First-principles data

* 4H-SiC in P63mc, interstitial H next to interstitial N, 4H polytype, charge 0, Cs symmetry, local vibrational mode: the 7th highest of 8, in a phonon gap: DFT (r2SCAN) (remark: its lab check passed, but had no case like this) isotope shift of the harmonic wavenumber (¹⁵N in place of ¹⁴N at the defect's N) -2.2 cm-1
* Si2N2O in Cmc21, interstitial H, charge -1, C1 symmetry, local vibrational mode: the highest of 2, mainly a stretch of Si-H: DFT (r2SCAN) isotope shift of the harmonic wavenumber (D in place of the defect's H) -562.0 cm-1, harmonic H/D wavenumber ratio (D in place of the defect's H) 1.394, isotope shift of the harmonic wavenumber (³⁰Si in place of ²⁸Si at a Si 1.52 Å from the defect's H) -1.3 cm-1
* wurtzite ZnO in P63mc, Si on Zn's site, charge +2, C3v symmetry, local vibrational mode: the 2nd highest of 3, mainly a stretch of O-Si: DFT (r2SCAN) (remark: its lab check passed, but had no case like this) isotope shift of the harmonic wavenumber (³⁰Si in place of ²⁸Si at the defect's Si) -12.2 cm-1, isotope shift of the harmonic wavenumber (¹⁸O in place of ¹⁶O at an O 1.67 Å from the defect's Si) -13.7 cm-1
* beta-Si3N4, Mg-on-Si substitution, charge 0, Cs symmetry, local vibrational mode: the 6th highest of 6, mostly of atoms other than the defect's Mg, in a phonon gap: DFT (r2SCAN) (remark: its lab check passed, but had no case like this; a nearby empty level may soften the modes too much; may lie within the host's longitudinal optical band) isotope shift of the harmonic wavenumber (²⁶Mg in place of ²⁴Mg at the defect's Mg) -1.9 cm-1
* monoclinic HfO2, B interstitial, charge +1, C1 symmetry, local vibrational mode: the 2nd highest of 2, an asymmetric O-B-O stretch: DFT (r2SCAN) (remark: its lab check passed, but had no case like this) isotope shift of the harmonic wavenumber (¹⁰B in place of ¹¹B at the defect's B) 33.5 cm-1, isotope shift of the harmonic wavenumber (¹⁸O in place of ¹⁶O at an O 1.43 Å from the defect's B) -11.5 cm-1
* alpha-quartz SiO2 in P3221, O interstitial neighboring a H interstitial, charge -1, C1 symmetry, local vibrational mode: the only one, mainly a stretch of O-H: DFT (r2SCAN) isotope shift of the harmonic wavenumber (D in place of the defect's H) -1048.1 cm-1, harmonic H/D wavenumber ratio (D in place of the defect's H) 1.375, isotope shift of the harmonic wavenumber (¹⁸O in place of ¹⁶O at an O 0.96 Å from the defect's H) -12.1 cm-1
* zinc blende GaAs in F-43m, H interstitial neighboring a Be-on-Ga substitution, charge 0, C3v symmetry, local vibrational mode: the 2nd highest of 4, 2-fold degenerate: DFT (r2SCAN) isotope shift of the harmonic wavenumber (D in place of the defect's H) -2.8 cm-1, harmonic H/D wavenumber ratio (D in place of the defect's H) 1.005
* diamond cubic Si in Fd-3m, substitutional O dopant, charge -1, C2v symmetry, local vibrational mode: the 2nd highest of 2, mostly of atoms other than the defect's O: DFT (r2SCAN) isotope shift of the harmonic wavenumber (¹⁸O in place of ¹⁶O at the defect's O) -2.3 cm-1